{"compound": "HfAg3NaS4", "space_group": "No. 215", "method": "SOGGA11", "enthalpy of formation [eV per atom]": -0.83}
{"compound": "Mg4Zr4Pd7Pt", "space_group": "Cm", "method": "optPBE-vdW", "remark": "doubtful: it includes the strain energy of another functional's geometry", "enthalpy of formation [eV per atom]": -0.71}
{"compound": "ZrTeS2", "space_group": "No. 6", "method": "rev-vdW-DF2", "enthalpy of formation [eV per atom]": -1.10}
{"compound": "CuIr5", "space_group": "No. 123", "method": "DFT-HSE06", "remark": "doubtful: it includes the strain energy of another functional's geometry", "enthalpy of formation [eV per atom]": 0.08}
{"compound": "Al3Cu2Pd", "space_group": "No. 123", "method": "DFT (LDA)", "remark": "doubtful: it includes the strain energy of another functional's geometry", "enthalpy of formation [eV per atom]": -0.44}
{"compound": "Co4Hf3Ge4", "space_group": "No. 71", "method": "DFT-PBEsol", "enthalpy of formation [eV per atom]": -0.66}
{"compound": "La4PtPS2", "space_group": "P2/m", "method": "DFT-r2SCAN", "enthalpy of formation [eV per atom]": -1.96}
{"compound": "Li2AgF3", "space_group": "P-3m1", "method": "DFT-HSE06", "enthalpy of formation [eV per atom]": -2.38}
{"compound": "Cd2Zn3Ga3", "space_group": "R32", "method": "DFT-PBEsol", "enthalpy of formation [eV per atom]": 0.10}
{"compound": "ZnAuRhNb", "space_group": "No. 119", "method": "DFT (LDA)", "remark": "doubtful: it includes the strain energy of another functional's geometry", "enthalpy of formation [eV per atom]": -0.26}
{"compound": "Ni4RhTa", "space_group": "No. 216", "method": "DFT-r2SCAN", "enthalpy of formation [eV per atom]": -0.28}
{"compound": "Mn2CuGa", "space_group": "P4/mmm", "method": "DFT-PBEsol", "enthalpy of formation [eV per atom]": 0.01}
{"compound": "C18H12Br4", "space_group": "No. 2", "method": "DFT (LDA)", "remark": "doubtful: it includes the strain energy of another functional's geometry", "enthalpy of formation [eV per atom]": 0.02}
{"compound": "Ir5Mo", "space_group": "No. 65", "method": "DFT-PBEsol", "enthalpy of formation [eV per atom]": -0.21}
{"compound": "CuAg2NTe4", "space_group": "No. 112", "method": "DFT-r2SCAN", "enthalpy of formation [eV per atom]": 0.32}
{"compound": "Ru2ReSb", "space_group": "No. 139", "method": "DFT-r2SCAN", "enthalpy of formation [eV per atom]": 0.42}
{"compound": "calcium ruthenium trioxide", "space_group": "No. 194", "method": "DFT-PBEsol", "enthalpy of formation [eV per atom]": -1.81}
{"compound": "In4AlP3Sb2", "space_group": "I-4m2", "method": "MACE-MPA-0 (machine-learned potential)", "enthalpy of formation [eV per atom]": -0.18}
{"compound": "Pd6InSb", "space_group": "P4/mmm", "method": "DFT-r2SCAN", "enthalpy of formation [eV per atom]": -0.46}
{"compound": "SnGe2O6", "space_group": "No. 162", "method": "DFT-HSE06", "remark": "doubtful: it includes the strain energy of another functional's geometry", "enthalpy of formation [eV per atom]": -1.72}
{"compound": "Nb2CSTe", "space_group": "No. 156", "method": "PET-OMAD-S (machine-learned potential)", "remark": "doubtful: it includes the strain energy of another functional's geometry", "enthalpy of formation [eV per atom]": -0.78}
{"compound": "Co3Cr", "space_group": "No. 221", "method": "RPA@PBEsol", "remark": "doubtful: it includes the strain energy of another functional's geometry", "enthalpy of formation [eV per atom]": 0.16}
{"compound": "CuIr", "space_group": "No. 221", "method": "revTPSS", "remark": "doubtful: it includes the strain energy of another functional's geometry", "enthalpy of formation [eV per atom]": 0.31}
{"compound": "Ta3TiC2Pb2", "space_group": "No. 156", "method": "PET-OMat-S (machine-learned potential)", "enthalpy of formation [eV per atom]": -0.32}